DFT results

| crystal | theory | remark | result |
|---|---|---|---|
| a-In0.57Zn0.43O1.285 | r2SCAN with HSE06's shift | a learned potential made the glass | refractive index n at λ = 633 nm 2.162 |
| a-Si0.56B0.44O1.78 | r2SCAN | a learned potential made the glass | static relative permittivity 3.72 |
| amorphous In51Zn38Hf11 oxide | r2SCAN with HSE06's shift | a learned potential made the glass | refractive index n at λ = 633 nm 2.102 |
| a-Y0.6Ta0.33Ti0.07O1.865 | r2SCAN | a learned potential made the glass | static relative permittivity 20.3 |
| a-Hf0.94Zr0.06OxNy (N/(N+O) = 0.47) | r2SCAN with HSE06's shift | a learned potential made the glass | computed E_Tauc 3.07 eV; refractive index n at λ = 633 nm 2.468 |
| a-Zr0.71Ti0.14Al0.09Hf0.06O1.955 | r2SCAN with HSE06's shift | a learned potential made the glass | computed E_Tauc 4.51 eV; refractive index n at λ = 633 nm 2.204 |
| a-Al0.43Hf0.3Si0.27O1.785 | r2SCAN | a learned potential made the glass | static relative permittivity 9.17 |
| amorphous La71Al20Si9 oxynitride with 8% N | r2SCAN+rVV10 | a learned potential made the glass | gravimetric density 5.596 g cm⁻³; modulus of elasticity in tension 90.7 GPa; ⟨CN_cation⟩ 5.98; average nearest-neighbor bond length 2.350 Å; energy of formation from the elements -3.39 eV/atom |
| a-Al0.82Y0.13Hf0.05O1.525 | r2SCAN | a learned potential made the glass | static relative permittivity 10.7 |
| a-Hf0.73Ti0.27O2 | r2SCAN with HSE06's shift | a learned potential made the glass | computed E_Tauc 4.28 eV; refractive index n at λ = 633 nm 2.176 |
| amorphous B13Fe80Hf7 alloy | r2SCAN | a learned potential made the glass | gravimetric density 8.307 g cm⁻³; mean coordination 12.3; average nearest-neighbor bond length 2.555 Å; energy of formation from the elements 0.0325 eV/atom |
| a-Al0.37Si0.37Zr0.15B0.11OxNy (N/(N+O) = 0.33) | r2SCAN+rVV10 | a learned potential made the glass | gravimetric density 3.289 g cm⁻³; modulus of elasticity in tension 139 GPa; ⟨CN_cation⟩ 4.32; average nearest-neighbor bond length 1.816 Å; energy of formation from the elements -2.43 eV/atom |
| amorphous Zn72Ga28 oxide | r2SCAN | a learned potential made the glass | static relative permittivity 12.1 |
| a-Ge39Se61 | r2SCAN with HSE06's shift | a learned potential made the glass; this method failed a lab check: Tauc gap, between like materials | computed E_Tauc 1.31 eV |
| a-Si0.5Ta0.42Al0.08O2.17 | HSE06 | a learned potential made the glass | computed E_g including tail states 5.10 eV |
| a-As14Ge47Sb8Te31 | r2SCAN with HSE06's shift | a learned potential made the glass | refractive index n at λ = 1550 nm 4.849 |